DFT-PBEsol run on rock-salt TiN in Fm-3m, (001) surface, 16.8 Å film finished: average nearest-neighbor distance = 2.072 Å, vertical distance between the film's topmost and bottommost nuclei = 14.85 Å, min. internuclear distance = 1.981 Å
DFT-PBE run on tetragonal Sn2Cu2La in P4/nmm, (100) facet, 9.0 Å slab finished: average nearest-neighbor distance = 2.731 Å, vertical distance between the film's topmost and bottommost nuclei = 7.528 Å, min. internuclear distance = 2.579 Å
DFT-PBEsol run on rhombohedral Al2O3 in R3m, (11-20) facet, 7.6 Å slab finished: average nearest-neighbor distance = 1.797 Å, vertical distance between the film's topmost and bottommost nuclei = 7.230 Å, min. internuclear distance = 1.708 Å
DFT-PBE run on rhombohedral Sn2Ni2ZrHf in R3m, (11-20) facet, 8.7 Å slab finished: average nearest-neighbor distance = 2.561 Å, vertical distance between the film's topmost and bottommost nuclei = 6.915 Å, min. internuclear distance = 2.486 Å
DFT-PBEsol run on CdHgTe2 in P3m1, (11-20) surface, 4.6 Å film finished: average nearest-neighbor distance = 2.728 Å, vertical distance between the film's topmost and bottommost nuclei = 2.789 Å, min. internuclear distance = 2.722 Å
DFT-PBEsol run on cubic InSr2PO6 in Fm-3m, (110) facet, 10.9 Å slab finished: average nearest-neighbor distance = 1.935 Å, vertical distance between the film's topmost and bottommost nuclei = 10.42 Å, min. internuclear distance = 1.567 Å
DFT-PBEsol run on CaMgSi in P-6m2, (11-20) surface, 4.6 Å film finished: average nearest-neighbor distance = 2.767 Å, vertical distance between the film's topmost and bottommost nuclei = 3.090 Å, min. internuclear distance = 2.636 Å
DFT-PBEsol run on rhombohedral CdSnTe2 in R-3m, (11-20) facet, 6.5 Å slab finished: average nearest-neighbor distance = 2.900 Å, vertical distance between the film's topmost and bottommost nuclei = 4.498 Å, min. internuclear distance = 2.834 Å
DFT-PBE run on hexagonal Ti3Se4 in P63/m, (0001) facet, 5.3 Å slab finished: average nearest-neighbor distance = 2.498 Å, vertical distance between the film's topmost and bottommost nuclei = 4.364 Å, min. internuclear distance = 2.449 Å
DFT-PBE run on B2 NiAl in Pm-3m, (110) surface, 8.2 Å film finished: average nearest-neighbor distance = 2.457 Å, vertical distance between the film's topmost and bottommost nuclei = 6.270 Å, min. internuclear distance = 2.414 Å
DFT-r2SCAN run on trigonal AlGaPAs in P3m1, (11-20) facet, 3.9 Å slab finished: average nearest-neighbor distance = 2.327 Å, vertical distance between the film's topmost and bottommost nuclei = 2.503 Å, min. internuclear distance = 2.286 Å
DFT-r2SCAN run on CdGeO3 in R-3c, (11-20) surface, 5.3 Å film finished: average nearest-neighbor distance = 1.916 Å, vertical distance between the film's topmost and bottommost nuclei = 4.496 Å, min. internuclear distance = 1.793 Å
DFT-PBE run on PbSrCl4, (11-20) film, ~8 Å slab cut parallel to {110} of the cubic parent structure, with Hg occupying the outermost Pb sites finished: average nearest-neighbor distance = 2.690 Å, vertical distance between the top and bottom atoms = 5.662 Å, distance from a substituent to the closest unsubstituted atom of the slab = 2.438 Å
DFT-PBE run on rhombohedral Al2Ga2SbAs3 in R3m, (11-20) facet, 4.1 Å slab finished: average nearest-neighbor distance = 2.452 Å, vertical distance between the film's topmost and bottommost nuclei = 3.018 Å, min. internuclear distance = 2.412 Å
DFT-PBEsol run on eta2-CuAl, (100) facet, 18.7 Å slab finished: average nearest-neighbor distance = 2.447 Å, vertical distance between the film's topmost and bottommost nuclei = 17.12 Å, min. internuclear distance = 2.380 Å
PBE+D3(BJ) run on VOF in Pmmn, sheet, 1 layer finished: average nearest-neighbor distance = 1.968 Å, vertical distance between the top and bottom atoms = 4.306 Å, a = 3.082 Å, b-axis length = 3.831 Å
DFT-PBE run on hexagonal SnGaAg2 in P-6m2, (11-20) facet, 9.7 Å slab finished: average nearest-neighbor distance = 2.732 Å, vertical distance between the film's topmost and bottommost nuclei = 9.018 Å, min. internuclear distance = 2.638 Å
DFT-PBEsol run on cubic Si2C in Fd-3m, (001) facet, 4.0 Å slab finished: average nearest-neighbor distance = 1.976 Å, vertical distance between the film's topmost and bottommost nuclei = 2.073 Å, min. internuclear distance = 1.960 Å
DFT-PBEsol run on orthorhombic TiSi in Cmmm, (010) facet, 4.1 Å slab finished: average nearest-neighbor distance = 2.595 Å, vertical distance between the film's topmost and bottommost nuclei = 2.075 Å, min. internuclear distance = 2.571 Å
rev-vdW-DF2 run on monoclinic Sn2ZrSe6 in C2/m, sheet, 2 ML finished: average nearest-neighbor distance = 2.714 Å, vertical distance between the top and bottom atoms = 9.409 Å, average spacing between adjacent layers = 6.172 Å
DFT-r2SCAN run on trigonal PdNa2C2 in P-3m1, (11-20) facet, 8.9 Å slab finished: average nearest-neighbor distance = 1.895 Å, vertical distance between the film's topmost and bottommost nuclei = 6.452 Å, min. internuclear distance = 1.263 Å
DFT-r2SCAN run on hexagonal Al3Lu in P63/mmc, (0001) facet, 9.2 Å slab finished: average nearest-neighbor distance = 2.821 Å, vertical distance between the film's topmost and bottommost nuclei = 6.984 Å, min. internuclear distance = 2.712 Å
DFT-PBE run on rhombohedral CdPbSSe in R3m, (11-20) facet, 4.2 Å slab finished: average nearest-neighbor distance = 2.557 Å, vertical distance between the film's topmost and bottommost nuclei = 1.982 Å, min. internuclear distance = 2.449 Å
DFT (LDA) run on Pt2Mo-type VNi2 in Immm, (001) surface, 3.7 Å film finished: average nearest-neighbor distance = 2.466 Å, vertical distance between the film's topmost and bottommost nuclei = 2.474 Å, min. internuclear distance = 2.466 Å
DFT-PBE run on Ta3PtS8, sheet finished: average nearest-neighbor distance = 2.467 Å, vertical distance between the top and bottom atoms = 2.989 Å, a = 6.872 Å, mean Ta–neighbor distance (6 nearest neighbors) = 2.479 Å, mean Pt–neighbor distance (6 nearest neighbors) = 2.457 Å
DFT-PBEsol run on MoP4 in C2/c, (001) surface, 10.8 Å film finished: average nearest-neighbor distance = 2.221 Å, vertical distance between the film's topmost and bottommost nuclei = 9.110 Å, min. internuclear distance = 2.183 Å
DFT (LDA) run on fcc Cu, (110) facet, 5.0 Å slab finished: average nearest-neighbor distance = 2.420 Å, vertical distance between the film's topmost and bottommost nuclei = 3.544 Å, min. internuclear distance = 2.420 Å
DFT-PBEsol run on orthorhombic Pd3Ir2 in Immm, (001) facet, 6.8 Å slab finished: average nearest-neighbor distance = 2.666 Å, vertical distance between the film's topmost and bottommost nuclei = 5.292 Å, min. internuclear distance = 2.646 Å
DFT-PBE run on orthorhombic ordered Hf0.5Zr0.5O2 in Cmmm, (010) facet, 6.9 Å slab finished: average nearest-neighbor distance = 2.004 Å, vertical distance between the film's topmost and bottommost nuclei = 6.390 Å, min. internuclear distance = 1.921 Å
DFT-PBE run on ZrSi, (010) film, ca. 10 Å thick, outermost zirconium exchanged for palladium finished: average nearest-neighbor distance = 2.523 Å, vertical distance between the top and bottom atoms = 7.660 Å, distance from a substituent to the closest unsubstituted atom of the slab = 2.411 Å
DFT-PBEsol run on monoclinic Al4RuOs in C2/m, (100) facet, 16.7 Å slab finished: average nearest-neighbor distance = 2.580 Å, vertical distance between the film's topmost and bottommost nuclei = 15.11 Å, min. internuclear distance = 2.569 Å
DFT-r2SCAN run on trigonal ordered GaP0.5Sb0.5 in P3m1, (11-20) facet, 6.1 Å slab finished: average nearest-neighbor distance = 2.410 Å, vertical distance between the film's topmost and bottommost nuclei = 4.854 Å, min. internuclear distance = 2.305 Å